Compound; Space group; System; Functional; Remark; Heat of formation [eV atom⁻¹]; experiment
Co1 Ni3 Pt3; Imm2; -; r2SCAN meta-GGA; -; -0.1; -
Cu1 In2 Pd3; P4/mmm; -; PET-MAD-S 1.6 (machine-learned potential); -; -0.4; -
Ni1 Ti1; P21/m; -; PET-OMat-S (machine-learned potential); -; -0.4; Ni1 Ti1 (phase not stated): formation enthalpy = -66.53 kJ/mol (298 K)
Be2Zn2TeS3; Cm; -; DFT (PBEsol); -; -0.8; -
Ge2 Ir1 Pd1; Pmn21; -; mBEEF; doubtful: it includes the strain energy of another functional's geometry; -0.5; -
Au1 Cs1 S2; P4/mbm; -; HSE06 hybrid DFT; -; -0.6; -
Al1 Li1 O6 Si2; C222; -; SevenNet-0 (machine-learned potential); -; -2.8; Li2Al2Si4O12 (phase not stated): formation enthalpy = -6036.7 kJ/mol (298 K)
Ca2 In1 Mg1 O1; P4/mmm; -; DFT-LDA; -; -1.5; -
Al3 Mo1 Ru4; I4/mmm; -; DFT (PBEsol); -; -0.5; -
C1 Ga1 V3; Cmcm; -; SCAN; doubtful: it includes the strain energy of another functional's geometry; -0.5; -
F2 Nb1 S2; P-1; 2D sheet, 1 layer thick; SG4; doubtful: it includes the strain energy of another functional's geometry; -1.8; -
Au1 Nb1 Rh1; I4mm; -; PET-MAD-S 1.6 (machine-learned potential); -; -0.4; -
TaMo6; R-3; -; OFR2; doubtful: it includes the strain energy of another functional's geometry; -0.1; -
Ce3 P4 Rh4 Y1; C2; -; DFT (PBEsol); -; -1.3; -
Mo1 Ta1 W2; Fm-3m; -; r2SCAN meta-GGA; -; -0.1; -
Ag1 Al1 Ga2 La1; I-4m2; -; DFT (PBEsol); -; -0.5; -